Simulation summary

1. pristine (010) facet of β-phase Ga₂O₃, surface Ga atom (bonded to 3 O, and to S of the adsorbate; 0.1 Å below the adsorbate-free surface's top heavy atom) beside intact adsorbed EtSH, surface coverage 0.73 nm⁻²: HSE06 ΔSCF on r2SCAN+rVV10 geometries (remark: its lab check passed, but had no case like this; the surface is metastable, as it has a lower form; its calibration, in a metal, may not carry over; at best metastable, as a reacted form is lower) BE(Ga 2p3/2) relative to E_vac of the surface prior to adsorption (single-line experimental calibration) 1123.02 eV
2. bare (110) face of GaAs, surface Ga atom (bonded to 3 As, and to N of the adsorbate; 0.2 Å below the adsorbate-free surface's top heavy atom; one of 2 alike) beside intact adsorbed Zr(NMe2)4, surface coverage 0.74 nm⁻²: HSE06 ΔSCF on r2SCAN+rVV10 geometries (remark: its lab check passed, but had no case like this; its calibration, in a metal, may not carry over) BE(Ga 2p3/2) relative to E_vac of the surface prior to adsorption (single-line experimental calibration) 1121.84 eV
3. bare (101̄0) face of GaN, surface Ga atom (bonded to 3 N, and to C of the adsorbate; 0.2 Å above the adsorbate-free surface's top heavy atom) beside reacted SiHMe3 (split into C2H7Si (on N) and CH3 (on Ga)), surface coverage 1.01 nm⁻²: r2SCAN ΔSCF on r2SCAN+rVV10 geometries (remark: its lab check passed, but had no case like this; its calibration, in a metal, may not carry over; other products may be lower) BE(Ga 2p3/2) relative to E_vac of the surface prior to adsorption (single-line experimental calibration) 1121.87 eV